{"formula": "amorphous-phase InGaZnO4", "case": "In atom (bonded to 6 O; 3.96 Å from the defect) at an O vacancy holding one H (charge -1; as H on metal; the missing O was bonded to 1 In, 1 Ga and 1 Zn; nearest metals Ga at 1.4 Å, In at 1.7 Å, Zn at 2.2 Å, Zn at 3.3 Å and In at 3.5 Å)", "xc": "r2SCAN meta-GGA", "remark": "not checked against measurements; a learned potential made the glass; metals trap two of the electrons, and in HSE06 such forms are almost never as stable as charge +1; without the cell's charged background, about 0.2 eV higher per unit of positive charge; with the core hole its sign may differ", "In 1s binding energy shift without final-state effects, relative to the In average in the defect-free film [eV]": -0.11, "initial-state chemical shift of the In 1s XPS binding energy from the same atom's defect-free value [eV]": -0.01}
{"formula": "clean W(110) surface", "case": "reaction HfCp(NMe2)3 → C11H22HfN3* + H* (by C-H scission; HfCp(NMe2)3 = (cyclopentadienyl)tris(dimethylamido)hafnium) at a full inhibitor layer of CF3COOH (bound by CF3COOH → C2OF3* + O* + ½ H2; 3.4 per nm²), less one molecule per cell,, at a gas pressure of 10 Pa, in a 1.48 nm² simulation cell", "xc": "transition-state theory on r2SCAN+rVV10", "remark": "not checked against measurements; a product has no bond to the surface, and might desorb; assumes that the H is carried off; with estimated vibrations", "log10 of the net turnover frequency in s⁻¹ at 150 °C, neglecting competing reactions": 4.1, "log10 of the net turnover frequency in s⁻¹ at 250 °C, neglecting competing reactions": 4.1, "log10 of the net turnover frequency in s⁻¹ at 350 °C, neglecting competing reactions": 4.0}
{"formula": "clean InP(110) surface after uptake of 8.2 F atoms/nm²", "case": "reaction HF(g) → F(surface) + 1/2 H2(g), in-plane supercell area: 1.47 nm2", "xc": "r2SCAN+rVV10", "remark": "this method missed its lab check on metals; a rebuilt layer, which a real surface needn't reach", "ΔEr averaged over coverage from 0 to this value [eV]": -0.70}
{"formula": "amorphous In-Ga-Zn oxide (In:Ga:Zn = 2:1:1)", "case": "O atom (bonded to 2 In and 1 Ga; to 3 In and 1 Ga without the defect; 2.30 Å from the defect) at an O vacancy (charge 0; the missing O was bonded to 2 In and 1 Ga; nearest metals Ga at 1.6 Å, In at 1.9 Å, In at 2.6 Å, Zn at 2.7 Å and Zn at 2.9 Å)", "xc": "HSE06 on r2SCAN geometries", "remark": "such values missed their lab check; a learned potential made the glass; the sign means little, as η is near 1", "¹⁷O C_Q [MHz]": 4.25}
{"formula": "O-precovered Rh(111) (7.9 O per nm²) with adsorbed H2O", "case": "periodic surface cell of 1.01 square nanometres", "xc": "rev-vdW-DF2", "remark": "the layer rearranges into a higher form than its reference, and a lower one may exist; the search may have missed a lower arrangement of the layer", "closest O(ads)–Rh(surf) contact [Å]": 2.22, "adsorbate O–H bond length [Å]": 0.98}
{"formula": "amorphous In-Ga-Zn oxide (In:Ga:Zn = 2:2:1)", "case": "Ga atom (bonded to 4 O; 2.28 Å from the defect) at interstitial H (charge -1; as a hydroxyl; nearest metals Ga at 2.3 Å, Ga at 2.8 Å, In at 2.9 Å, Zn at 2.9 Å and In at 3.3 Å)", "xc": "HSE06 on r2SCAN geometries", "remark": "such values missed their lab check; a learned potential made the glass; metals trap two of the electrons, and in HSE06 such forms are almost never as stable as charge +1; includes a lasting rearrangement of the glass", "⁷¹Ga C_Q [MHz]": -15.9}
{"formula": "single Y atom on free-standing monolayer 1H-MoS2 doped with O at both S sites of one column", "xc": "RPBE on r2SCAN+rVV10 geometries", "remark": "the same calculation in r2SCAN+rVV10 missed its lab check", "binding energy at the global-minimum site with respect to the free atom, positive if bound [eV]": 2.81, "saddle-point energy for permeation relative to the free atom [eV]": 1.61, "ΔE at the most stable site, relative to an adatom on the defect-free sheet [eV]": -1.02, "ΔETS for passing through the sheet (ref. adatom on pristine sheet) [eV]": 3.41}
{"formula": "RuCp2 adsorbed on Ru(0001)", "xc": "rev-vdW-DF2", "remark": "this method missed its lab check on binding energies", "ΔG_ads (harmonic approximation, 200 °C, 10 Pa) [eV]": 0.03, "ΔG_ads (harmonic approximation, 300 °C, 10 Pa) [eV]": 0.27, "ΔG_ads (harmonic approximation, 400 °C, 10 Pa) [eV]": 0.51}
{"formula": "indium-doped wurtzite GaN (33.3% of cation sites)", "case": "(0001) film, 0% epitaxial strain, one Ga32In16N48 SQS supercell", "xc": "DFT-LDA", "remark": "not checked against measurements", "unit-cell dimension a [Å]": 3.268, "unit-cell parameter c [Å]": 5.313}
{"formula": "monoclinic ZrO2", "case": "Fe_Zr center, charge +1, spin 5/2, about C1 symmetry, nucleus: O with 1 Fe at 1.97 Å and 3 Zr at 2.21 to 2.36 Å, 1.97 Å from the atom with the most spin", "xc": "PBEsol on HSE06 geometries", "remark": "not a gapped ground state in this method", "¹⁷O A_iso [MHz]": -2.33, "anisotropic ¹⁷O hyperfine coupling constant b (A∥ = a + 2b) [MHz]": 1.14, "nuclear quadrupole coupling constant of ¹⁷O [MHz]": -3.32, "atomic spin population (Voronoi partitioning) [electrons]": 0.050}
{"formula": "the gas-phase dissociative electron attachment e⁻ + Re(OH)4 → Re(OH)3 + OH⁻", "xc": "CCSD(T)//ωB97X-D3(BJ)", "remark": "not checked against measurements", "thermodynamic energy threshold E_thr at 0 K [eV]": 1.67}
{"formula": "Co3 cluster adsorbed on Si(110) with 1 ML H (H to top Si atom ratio of 1:1)", "case": "putative ground state, reactive adsorption included", "xc": "DFT (PBEsol)", "remark": "the same calculation in r2SCAN+rVV10 missed its lab check; it reacts with the surface, and a lower structure may well be missing", "energy gain per atom on clustering of isolated adatoms (positive if clustering is favorable) [eV]": 0.60, "per-atom energy with the bulk metal as zero [eV]": 0.90, "per-atom atomisation energy of the adsorbed cluster into gas-phase atoms, leaving the clean slab [eV]": 4.92}
{"formula": "OSG (SiCOH) with one methyl group per three Si atoms (modeled as Si30C10O55H30)", "case": "reaction Si-CH3 + NH3 → Si-NH2 + CH4 of one molecule with one Si-CH3 bond, at one 1.83 Å bond picked for a low product, with the attacked Si bonded to 3 O and 1 C, and the leaving C to 3 H and 1 Si at angles of 109°, 112° and 113° to the bond, with the molecule beside it, before it reacts", "xc": "r2SCAN+rVV10", "remark": "the glass is a bond-switching model", "d(Si–C) between the attacked and leaving atoms [Å]": 1.88, "distance from the molecule-derived N to the attacked Si site [Å]": 2.06, "distance d(N–H) between the molecule's N and the H being transferred [Å]": 1.02, "separation between the departing carbon and the hydrogen being transferred [Å]": 2.83}
{"formula": "gaseous VO(OiPr)3", "case": "name: triisopropoxooxovanadium", "xc": "binary-encounter-Bethe (BEB) theory on Hartree-Fock orbitals with an ωB97M-V threshold", "remark": "not checked against measurements; Hartree-Fock's electronic state may differ from DFT's", "electron-impact total ionization cross section (TICS) at 70 eV [Å²]": 30.7, "electron-impact total ionization cross section (TICS) at 100 eV [Å²]": 30.8, "electron-impact total ionization cross section (TICS) at 200 eV [Å²]": 25.5, "electron-impact total ionization cross section (TICS) at 500 eV [Å²]": 15.5, "electron-impact total ionization cross section (TICS) at 1000 eV [Å²]": 9.50}
{"formula": "In/V co-substituted rutile TiO2 (1 In and 1 V per 8 f.u., each replacing one Ti)", "case": "most stable of the configurations considered, sp. gr. P1, a ≤ b (ideal rutile axes), single domain at 0 K, cell fixed at its stress-free shape and volume", "xc": "r2SCAN+rVV10 with PBEsol's Born charges and ε∞", "remark": "this method missed its lab check; the cell is polar, so this may be a frozen ferroelectric's response; undoped rutile TiO2 comes out much too soft", "dielectric constant along c between fields of ±1 MV/cm": 66.0, "polarization change ΔP from 0 to 1 MV/cm along the stiffer of the ±c directions [μC/cm²]": 5.75, "energy storage density at 1 MV/cm in the stiffer direction along the c axis [J/cm³]": 2.86, "change in c-axis polarization on applying 1 MV/cm along c with the softer polarity [μC/cm²]": 5.77, "U_stored (E = 1 MV/cm, E ∥ c, softer polarity) [J/cm³]": 2.88}
{"formula": "CuAl", "sg": "C2/m", "case": "(100) surface, outer planes as cut: Cu/Al/Al/Cu at depths of 0.0/0.1/0.5/1.3 Å, axes: 12.1 × 4.1 × 6.9 Å", "xc": "r2SCAN+rVV10//rev-vdW-DF2", "remark": "not checked against measurements", "E_surf [J/m²]": 1.68}
{"formula": "reaction SiF3CH3(a) → SiF2CH3(a) + F(a) on PtSi(011), Si termination, b < a < c axis convention", "xc": "RPBE//rev-vdW-DF2", "remark": "the reactant is unbound in this method, so this means little", "intrinsic activation energy of the surface step, from the adsorbed reactant [eV]": 1.17}
{"formula": "fcc Cu(111) / ≈10 Å melt-quenched a-W2C / fcc Cu(111)", "case": "lowest-energy pick from 3 small samples, bottom up, close-packed rows parallel, leads twinned with respect to each other", "xc": "DFT (PBEsol)", "remark": "the same calculation in r2SCAN missed its lab check; a learned potential made the glass", "rigid-separation work at the weakest cleavage plane [J/m²]": 3.26, "W_sep (relaxed) at the weakest rigid cut [J/m²]": 3.01, "rigid-cut work of separation, lower Cu/W2C [J/m²]": 3.50, "rigid W_sep between the W2C and the upper Cu [J/m²]": 3.61}
{"formula": "Ge(100)-2×1:H, with a single H on every dimer atom", "case": "reaction SnCl4 → SnCl3* + Cl*, at a gas pressure of 10 Pa, in a 1.28 nm² simulation cell", "xc": "transition-state theory on HSE06-D3(BJ)//r2SCAN+rVV10", "remark": "r2SCAN+rVV10 missed its lab check on sticking probabilities; a lower path may exist; with estimated vibrations", "log10 of the net turnover frequency in s⁻¹ at 150 °C, neglecting competing reactions": -12.0, "log10 of the net turnover frequency in s⁻¹ at 250 °C, neglecting competing reactions": -9.7, "log10 of the net turnover frequency in s⁻¹ at 350 °C, neglecting competing reactions": -8.1, "log10 of the net turnover frequency in s⁻¹ at 450 °C, neglecting competing reactions": -6.9}
{"formula": "gaseous Si2Me6", "case": "name: hexamethyldisilane", "xc": "r2SCAN-D4//ωB97X-D3(BJ)", "remark": "not checked against measurements", "vertical IP [eV]": 8.31, "ionization energy (adiabatic) [eV]": 7.49}
{"formula": "Mo interstitial in amorphous SiBCN with an H content of 8%", "case": "ground-state site in each structural model, averaged over models", "xc": "r2SCAN+rVV10 on r2SCAN geometries", "remark": "not checked against measurements; the glass is a bond-switching model; the guest binds to a flaw of the glass in some cells", "trap level Et − Ev (+/0) [eV]": 0.66}
{"formula": "a free-standing (110) film of 3 cation layers cut from tetragonal (P42/nmc) Hf0.5Zr0.5O2", "case": "indexed on a 3.6 × 3.6 × 5.2 Å cell, Hf and Zr in alternate planes, bare", "xc": "r2SCAN+rVV10", "remark": "not checked against measurements", "bulk energy difference ΔE, parent phase minus monoclinic (P21/c) phase [meV per cation]": 94.9}
{"formula": "NbSi2-on-NbSi2(10-12) thermal ALD (Si-terminated starting surface, Nb(CH3O)5 pulse then SiH2Cl2 pulse)", "case": "doses: 10 Pa for 2 s then 100 Pa for 10 s, with 5 s purges", "xc": "a mean-field microkinetic model on r2SCAN+rVV10//rev-vdW-DF2 (worse than guessing on published processes)", "remark": "this model missed its lab check; growth from the precursor alone may be false; the model has no sink for the precursor's carbon, so any that stays limits growth; saturation is unsure, as dense layers rebuild the surface; no growth of NbSi2, with solid SiC favoured; that may be false, as this functional puts deposition too far uphill; not yet steady", "net Nb gain per ALD cycle at a substrate temperature of 200 °C [atoms/nm²]": 0.046, "net Si gain per ALD cycle at a substrate temperature of 200 °C [atoms/nm²]": 0.092}
{"formula": "interstitial B at the Σ3 (111)[1-10] symmetric tilt grain boundary in bcc Mo", "case": "one B atom per 0.17 nm² of boundary, pulled along its normal at 0 K with the lateral lattice held, 30-site bicrystal 4.5 Å across at its narrowest with boundaries 14 Å apart, strain counted from the clean bicrystal's length", "xc": "r2SCAN meta-GGA", "distance between the Mo-Mo neighbours that the load stretches most (at the highest stress) [Å]": 4.30, "radius of the largest void, to the nearest nucleus (at the highest stress) [Å]": 2.2, "largest lateral slip between neighbouring atoms (at the highest stress) [Å]": 0.1}